Computed values

With PBE, we obtain for N substituting for S (5-fold site) in a sheet of Sb4S3Te3 (1 in 6) (remark: doubtful) a vacuum work function of 5.02 eV.

With LDA, we obtain for the (110) surface of Pb2SSe in P4/mmm (12.0 Å film) (remark: doubtful: it includes the strain energy of another functional's geometry) an E_surf of 0.35 J m-2.

With PBEsol+D3, we obtain for a sheet of zinc bismuth selenide (ZnBi2Se4) in R-3m, no. 166 (2 layers) a cleavage energy E_cl of 0.54 J m-2.

Calculations on As substituting for S (next to 3 V) in WVS4 in P-6m2 (6.25% As) with PBE+D3(BJ) yield an average DOS within approximately ±0.4 eV of the Fermi level of 0.381 states/eV per atom, a spin polarization near the Fermi level of -6.18 %, a total spin magnetic moment of the cell of 2.861 μB and a largest atomic spin magnetic moment of 0.649 μB.